Q: What does r2SCAN meta-GGA give for Au4Rh2La3 [C2/m]?
A: The mean atomic volume is 23.2 Å3/atom.

Task: estimate the r2SCAN+rVV10 result for CeRb2Cl4F2 [C2/m].
Answer: convex hull distance ΔE_hull 21 meV/atom, E_coh 4.25 eV atom⁻¹ and density 3.45 g/cm3

Q: What does r2SCAN+rVV10 give for DyTb3Li4Te8 [R-3m]?
A: The density of states effective mass for electrons is 0.99 m_e, the effective DOS Nc (T = 300 K) is 2.5e+19 cm^-3, the energy offset of the second conduction band from the first is 0.00 eV, the mh* is 0.56 m_e, the density of states effective mass of holes is 1.5 m_e and the effective density of states for holes at room temperature is 4.6e+19 cm^-3.

Task: estimate the r2SCAN meta-GGA result for Ru5Ir [Cm].
Answer: unscreened Drude plasma energy 8.14 eV, minimum principal-axis bare plasma energy ħω_p,min 7.60 eV, lowest plasmon energy 10.20 eV, solar absorptance αs (opaque) 28 %, luminous transmittance of a 10 nm thick film 6 % and hyperbolic bandwidth 0.00 eV

Task: estimate the r2SCAN+U result for VY3O6 [R-3].
Answer: zz component of the Y electric-field-gradient tensor in its principal axis system -6.41 ×10²¹ V/m² and Y quadrupolar asymmetry parameter ηQ 0.36

Task: estimate the r2SCAN meta-GGA result for IrRu11Ba20O48 [Pm].
Answer: net spin magnetic moment including spin–orbit interaction 1.09 μB per formula unit

Q: What does r2SCAN+rVV10 give for RaN [C2/m]?
A: The electron effective mass along the b axis is 0.46 m_e, the effective electron mass at 18° to the c direction is 0.75 m_e and the me* at 18° from the (100) plane normal is 2.2 m_e.

Q: What does HSE06 hybrid DFT give for HfMo2O8 [P-31c]?
A: The calculated smallest direct gap is 4.75 eV, the calculated E_gap with SO coupling is 4.60 eV and the calculated min. direct gap (incl. SOC) is 4.68 eV.

Q: What does r2SCAN+U give for BaMn3Cr4O12 [Im-3]?
A: The modulus of rigidity is 96.4 GPa, the Young's modulus E is 251 GPa, the Poisson ratio is 0.30, the density is 5.68 g/cm3, the hydrostatic bulk modulus is 211 GPa and the universal elastic anisotropy index is 0.05.

Q: What does r2SCAN meta-GGA give for Sn3Zn3Sr [R-3m]?
A: The interband contribution to ε2 at 3 eV is 18 and the interband contribution to ε2 at 5 eV is 4.6.

Task: estimate the r2SCAN+rVV10 result for C14H26CdN2O14S2 [P-1].
Answer: N 2p PDOS per atom integrated over occupied states 3.4, mean energy of the filled nitrogen 2p states measured from the valence band edge -3.91 eV, H 1s PDOS per atom integrated over occupied states 0.5, mean energy of the filled hydrogen 1s states measured from the valence band edge -6.53 eV, Cd 4d PDOS per atom integrated over occupied states 10 and mean energy of the filled cadmium 4d states measured from the valence band edge -6.24 eV

Q: What does r2SCAN meta-GGA give for Na2GeP2 [Ibam]?
A: The mean atomic volume is 23.1 Å3/atom.

Task: estimate the r2SCAN meta-GGA result for Ga2Zr5Sb2 [Cmce].
Answer: elastic tensor component C44 52.4 GPa, elastic tensor component C55 63.1 GPa and elastic tensor component C66 8.1 GPa

Q: What does r2SCAN meta-GGA give for SnCuDy [P6_3mc] (remark: metallic, and in good metals electrons carry most of the heat)?
A: The B/G ratio is 1.46, the longitudinal elastic wave velocity (vl) is 4.28 km/s, the transverse sound velocity is 2.57 km/s, the average elastic wave velocity vm is 2.84 km/s, the ΘD is 305 K and the κ_min is 0.68 W/mK.

Task: estimate the r2SCAN meta-GGA result for InPdEu [P-62m].
Answer: magnetic moment per atom 0.00 Bohr magnetons per atom

Q: What does r2SCAN meta-GGA give for Mo4Sc3 [I4/mmm]?
A: The mean atomic volume is 18.7 Å3/atom.

Task: estimate the r2SCAN meta-GGA result for PdIr3Sr2Ge4 [P-4m2].
Answer: σ_abs/V for a small spherical nanoparticle in water at λ = 400–700 nm 27 μm²/μm³ and σ_abs/V for a small spherical nanoparticle in water at λ = 700–1350 nm 4.6 μm²/μm³

Q: What does r2SCAN meta-GGA give for AuAg6Pt [P4/mmm]?
A: The minimum Ag–Ag interatomic distance is 2.86 Å, the shortest Pt–Ag distance is 2.86 Å and the shortest Ag–Au distance is 2.88 Å.

Q: What does r2SCAN+rVV10 give for Re2OCl8 [C2/m]?
A: The convex hull distance ΔE_hull is 25 meV/atom, the E_coh is 3.63 eV atom⁻¹, the density is 4.04 g/cm3 and the E_form (SOC) is -0.957 eV atom⁻¹.

Task: estimate the r2SCAN+rVV10 result for Sn3P4 [R-3m].
Answer: interband contribution to ε2 at 0.5 eV 17, interband contribution to ε2 at 0.75 eV 18, interband contribution to ε2 at 1 eV 18, interband contribution to ε2 at 1.25 eV 16, interband contribution to ε2 at 1.5 eV 14 and interband contribution to ε2 at 2 eV 17

Q: What does r2SCAN+rVV10 give for C13H16Ru [P-1]?
A: The zz component of the Ru electric-field-gradient tensor in its principal axis system is -6.06 ×10²¹ V/m², the Ru quadrupolar asymmetry parameter ηQ is 0.47, the magnitude of the Ru quadrupole coupling constant is 67.4 MHz and the highest-frequency Ru NQR line is 19.4 MHz.

Task: estimate the r2SCAN+rVV10 result for C12H6N4O2S2 [P21/c].
Answer: energy separation between the two highest valence bands 0.00 eV

Q: What does r2SCAN+U give for Zn2CuF6 [Pnnm]?
A: The magnetic polarization J is 0.11 T.

Task: estimate the r2SCAN meta-GGA result for Ca4GeS5 [I4].
Answer: heat of formation -1.99 eV atom⁻¹

Task: estimate the r2SCAN shifted to the HSE06 gap result for AlGaCoS4 [P4_122].
Answer: n(0) 2.59, optical permittivity ε_opt 6.72, n at 589 nm 2.85, optical anisotropy Δn in the long-wavelength limit 0.062, birefringence at a wavelength of 589 nm 0.202 and threshold energy for direct absorption of 1 per micrometer 2.28 eV

Q: What does r2SCAN meta-GGA give for Fe2NiRh [Cmmm]?
A: The local magnetic moment on Fe is 3.25 Bohr magnetons, the local magnetic moment on Ni is 0.89 Bohr magnetons and the local magnetic moment on Rh is 0.83 Bohr magnetons.

Q: What does r2SCAN+rVV10 give for Ga3In2As3S3 [Pmm2]?
A: The compression modulus is 46 GPa.

Q: What does r2SCAN meta-GGA give for InPt4La2Sb3 [P-4m2]?
A: The average Bader charge of La is 1.64 e, the average Bader charge of Pt is -1.16 e, the average Bader charge of In is 0.56 e and the average Bader charge of Sb is 0.27 e.

Task: estimate the r2SCAN+rVV10 result for CuTeSeCl [P2_1/c].
Answer: in-plane electron effective mass 1.2 m_e, density of states effective mass for electrons 1.5 m_e, effective DOS Nc (T = 300 K) 4.7e+19 cm^-3, energy offset of the second conduction band from the first 0.00 eV, mh* 2.3 m_e and in-plane mh* 1.8 m_e

Task: estimate the r2SCAN meta-GGA result for Ag5F [Cmmm].
Answer: position of the reflectivity dip 410 nm and dip reflectance 29 %

Q: What does r2SCAN meta-GGA give for SnCuSbS4 [Imma]?
A: The σ_abs/V for a small spherical nanoparticle in water at λ = 400–700 nm is 5.9 μm²/μm³ and the σ_abs/V for a small spherical nanoparticle in water at λ = 700–1350 nm is 3.5 μm²/μm³.

Task: estimate the r2SCAN meta-GGA result for InPtCa [P-62m].
Answer: position of the reflectivity dip 430 nm and dip reflectance 40 %